compound  symmetry  theory  formation energy [eV per atom]
HfTiAsP  P-6m2  r²SCAN  -1.30